Within DFT-PBE, Al3Ga3P4As2 (Pmm2) (uniaxial strain ε = -1% along [010]) is found to have a volume per atom of 21.6 A^3/atom. Within hybrid DFT (HSE06), cesium potassium manganese fluoride (CsKMnF4) (I4mm) is found to have a calculated band gap of 4.32 eV. zinc-blende AlP (biaxial ε∥ = -2%, (110) plane) was studied in GFN1-xTB (tight binding), where its volume per atom equals 20.9 A^3/atom. Within DFT-PBEsol, the Ni-Ag-In compound NiAgIn (P3m1) (in the NiCuIn lattice) is found to have a density of states within about 0.4 eV of the Fermi energy of 0.454 states/eV per atom. CuSrOSe (Cmcm) was studied in DFT-PBEsol, where its calculated density equals 5.183 g cm⁻³, its avg. NN distance rNN equals 2.162 angstrom, its a-axis length equals 4.114 angstrom, its b-axis length equals 18.14 angstrom, its c equals 4.227 angstrom and its mean first-shell distance at the Se site equals 2.297 angstrom. Ag12Sn3Sb (Pmm2) was studied in PET-OMat-S (machine-learned potential), where its lowest Γ-point phonon frequency excluding acoustic modes (imaginary reported as negative) equals 23.61 cm^-1. InBiS2Te (Imm2) was studied in DFT-PBE, where its directionally averaged hole effective mass (harmonic mean) equals 1.313 m₀. Within DFT (r2SCAN), strontium lead titanium oxide (Sr2PbTi3O9) (P4/mmm) (pressure: 8 GPa) is found to have a volume per atom of 11.6 A^3/atom.